[r2SCAN] amorphous InGaZnO4 of low density (4.75 g/cm³), O atom (bonded to 1 In, 1 Ga and 1 Zn at 1.84 to 2.09 Å), defect-free, quenched sample 3 (remark: such values missed their lab check; a learned potential made the glass): ¹⁷O C_Q = 4.62 MHz, quadrupolar asymmetry parameter ηQ = 0.28